Calculations on the reaction [C6H6N]* + AlCl3 → Cl* + [C6H6N]AlCl2* at a full inhibitor layer of aniline (bound by aniline → C6H6N* + ½ H2; 2.7 per nm²) on bare W(110) (1.48 nm² cell, gas at 10 Pa) with transition-state theory on rev-vdW-DF2//r2SCAN+rVV10 (remark: not checked against measurements; with estimated vibrations) yield an Arrhenius activation energy at 250 °C, relative to the adsorbed state of 1.20 eV, a log10 of the first-order rate constant for reaction of the adsorbed species, in s⁻¹, at 250 °C of 1.6, a log10 of the reverse rate constant in s⁻¹ at 250 °C of 4.6 and a log10 of the forward rate per site in s⁻¹ at 250 °C, ignoring the reverse reaction of 1.6.
With transition-state theory on r2SCAN+rVV10, we obtain for the reaction [C6H5N]H* + Y(MeCp)3 → [C6H5N]Y(MeCp)2* + MeCpH (Y(MeCp)3 = tris(methylcyclopentadienyl)yttrium) at a full inhibitor layer of aniline (bound by aniline + OH* → C6H6N* + H2O; 4.2 per nm²), less one molecule per cell, on amorphous HfO2 with 6.7 OH per nm² (1.19 nm² cell, gas at 10 Pa) (remark: not checked against measurements; an unconfirmed saddle; one patch of a glass that a learned potential made; with estimated vibrations) an Arrhenius activation energy at 250 °C, relative to the adsorbed state of 2.20 eV, a log10 of the prefactor of the reaction from the adsorbed state in s⁻¹ at 250 °C of 11.1, a log10 of the first-order rate constant for reaction of the adsorbed species, in s⁻¹, at 250 °C of -10.1, a log10 of the reverse rate constant in s⁻¹ at 250 °C of 4.5 and a log10 of the reactive sticking probability at 250 °C of -19.9.
With transition-state theory on rev-vdW-DF2//r2SCAN+rVV10, we obtain for the reaction Ru(tmm)(CO)3 → Ru(tmm)(CO)2* + CO* (Ru(tmm)(CO)3 = tricarbonyl(trimethylenemethane)ruthenium) at a full inhibitor layer of imidazole (bound by imidazole → C3H3N2* + ½ H2; 6.1 per nm²) on bare (111) face of copper (1.48 nm² supercell, gas pressure 10 Pa) (remark: not checked against measurements; a higher saddle may lie on the way; a surface atom is drawn up, over an unknown barrier; from a constrained structure, not a true saddle; with estimated vibrations) an Arrhenius activation energy at 250 °C, relative to the adsorbed state of 2.57 eV, a log10 of the first-order rate constant for reaction of the adsorbed species, in s⁻¹, at 250 °C of -12.2 and a log10 of the forward rate per site in s⁻¹ at 250 °C, ignoring the reverse reaction of -22.9.
With transition-state theory on optB88-vdW//r2SCAN+rVV10, we obtain for the reaction Ru(CO)3(chd·H)* + H2 → RuH(CO)3* + chd·H2 on amorphous TiO2 with 4.1 OH per nm², carrying the product of O-H* + Ru(chd)(CO)3 → O-Ru(CO)3(chd·H)* (1.46 nm² supercell, gas pressure 10 Pa) (remark: not checked against measurements; one patch of a glass that a learned potential made) an Arrhenius activation energy at 250 °C, relative to the adsorbed state of 1.14 eV, a log10 of the first-order rate constant for reaction of the adsorbed species, in s⁻¹, at 250 °C of 1.2, a log10 of the reverse rate constant in s⁻¹ at 250 °C of 5.7, an Arrhenius activation energy of the gaseous product's desorption step, 250 °C of 0.83 eV, a lg(k_des/s⁻¹) for gaseous product desorption, T = 250 °C of 8.8 and a log10 of the reactive sticking probability at 250 °C of -12.4.
Calculations on the reaction [C6H6O3P]* + Ru(tmm)(CO)3 → [C6H6O3P]Ru(tmm)(CO)2* + CO (Ru(tmm)(CO)3 = tricarbonyl(trimethylenemethane)ruthenium) at a full inhibitor layer of phenylphosphonic acid (bound by PhPO3H2 + OH* → PC6H6O3* + H2O; 3.4 per nm²) on amorphous SiO₂ with 4.1×10¹⁴ OH/cm² (1.45 nm² supercell, gas pressure 10 Pa) with transition-state theory on ωB97M-V//r2SCAN+rVV10 (remark: not checked against measurements; an unconfirmed saddle; one patch of a glass that a learned potential made; the slab has a lower form; with estimated vibrations) yield an Arrhenius activation energy at 250 °C, relative to the adsorbed state of 1.58 eV, a log10 of the first-order rate constant for reaction of the adsorbed species, in s⁻¹, at 250 °C of -3.3, a log10 of the reverse rate constant in s⁻¹ at 250 °C of 8.2 and a log10 of the reactive sticking probability at 250 °C of -15.6.
Calculations on the reaction [C4H10N]* + Mo(CO)6 → [C4H10N]Mo(CO)5* + CO at a full inhibitor layer of butylamine (bound by BuNH2 → C4H10N* + ½ H2; 5.6 per nm²) on pristine TiN(100) (1.78 nm² supercell, gas pressure 10 Pa) with transition-state theory on r2SCAN+rVV10 (remark: not checked against measurements; from a constrained structure, not a true saddle; its electronic state is in doubt; with estimated vibrations) yield an Arrhenius activation energy at 250 °C, relative to the adsorbed state of 3.58 eV, a log10 of the prefactor of the reaction from the adsorbed state in s⁻¹ at 250 °C of 10.6 and a log10 of the first-order rate constant for reaction of the adsorbed species, in s⁻¹, at 250 °C of -23.9.
Calculations on the reaction Ru(C5H5)* + H2 → RuH(C5H5)* + H* (with that H on an atom that held the fragment) on amorphous Ta2O5 with 4.7 OH per nm², carrying the product of O-H* + RuCp2 → O-Ru(C5H5)* + CpH (1.27 nm² cell, gas at 10 Pa) with transition-state theory on rev-vdW-DF2//r2SCAN+rVV10 (remark: not checked against measurements; a bond of the adsorbed molecule is much longer than in the gas; one patch of a glass that a learned potential made; the adsorbed and transition states count from slightly different forms of the surface; the slab has a lower form) yield an Arrhenius activation energy at 250 °C, relative to the adsorbed state of 1.12 eV, a log10 of the first-order rate constant for reaction of the adsorbed species, in s⁻¹, at 250 °C of 2.2 and a log10 of the forward rate per site in s⁻¹ at 250 °C, ignoring the reverse reaction of -5.3.
With transition-state theory on r2SCAN+rVV10, we obtain for the reaction C6H15OSi* + H2 → C6H16OSi + H* at a full inhibitor layer of butyl(dimethylamino)dimethylsilane (bound by SiMe2(nBu)(NMe2) + H* → SiC6H15* + C2H7N; 2.7 per nm²) on amorphous Al₂O₃ with 7.2×10¹⁴ OH/cm² (1.11 nm² supercell, gas pressure 10 Pa) (remark: this method missed its lab check on layers' densities and losses; one patch of a glass that a learned potential made; the slab has a lower form) an Arrhenius activation energy at 250 °C, relative to the adsorbed state of 1.86 eV, a log10 of the prefactor of the reaction from the adsorbed state in s⁻¹ at 250 °C of 11.6, a log10 of the first-order rate constant for reaction of the adsorbed species, in s⁻¹, at 250 °C of -6.3, a log10 of the reverse rate constant in s⁻¹ at 250 °C of 13.0 and a log10 of the reactive sticking probability at 250 °C of -20.6.